barium copper ruthenium arsenide (BaCuRuAs2) (I-4m2) | LDA | volume per atom: 20 Å³ per atom
simple cubic Sn | SCAN | D(E) averaged from about 0.4 eV below to about 0.4 eV above EF: 0.532 states/eV per atom | highest phonon frequency at q = 0 for the cell used in the calculation: 116.5 1/cm